Sr4Cu2O4BrClI2 in Amm2, No. 38 by SevenNet-0 (machine-learned potential) => shear modulus (VRH average) 14.82 GPa, aggregate Young's modulus Y (VRH) 35.69 GPa, highest Γ-point phonon frequency of the simulation cell 454.3 cm^-1, enthalpy of mixing ΔH_mix from the I4mm end members Sr2CuO2ClI and Sr2CuO2BrI 0.731 meV atom⁻¹, ν_VRH 0.204, longitudinal wave velocity of the polycrystalline aggregate 2.897 km/s
MoNi8 in I4/mmm, No. 139 by GGA-PBEsol => C33 324.4 GPa, C44 144.6 GPa, ν_VRH 0.317, longitudinal wave velocity of the polycrystalline aggregate 6.266 km/s, polycrystalline shear wave velocity 3.244 km/s, Debye temperature from elastic constants 488.8 K